Crystal; System; Method; Remark; Electric quadrupole interaction constant C_Q(⁶⁷Zn) [MHz]
non-crystalline InGaZnO4; "Zn atom (bonded to 4 O; 3.67 Å from the defect) at interstitial H (charge -1; as H on metal; nearest metals Ga at 1.7 Å, Zn at 1.7 Å, Ga at 3.0 Å, In at 3.3 Å and Ga at 3.4 Å)"; LAK on r2SCAN geometries; "such values missed their lab check; a learned potential made the glass; the structure isn't a minimum in HSE06; usually not the lowest form at this charge"; 31.4